Calculated properties

ordered Sn0.2Si0.3Ge0.5 (Imm2), uniaxial strain ∥ [010]: +1.5%
functional: DFT (LDA)
strain energy: 2.046 meV/atom
σ_uniaxial (tensile > 0): 1.887 GPa

galena (PbS) (Fm-3m), uniaxial strain ∥ [001]: -0.75%
functional: PET-OMat-S (machine-learned potential)
strain energy: 0.604 meV/atom
σ_uniaxial (tensile > 0): -0.952 GPa

alpha-cristobalite SiO2 (P4_12_12), +2.4% (001) biaxial strain
functional: revPBE+D3(BJ)
strain energy: 3.537 meV/atom
mean biaxial stress (tension positive): 1.488 GPa

gamma-CuBr (F-43m), +2% uniaxial strain along [111], other dimensions held
functional: PBE+D3(BJ)
strain energy: 1.840 meV/atom
σ_uniaxial (tensile > 0): 1.252 GPa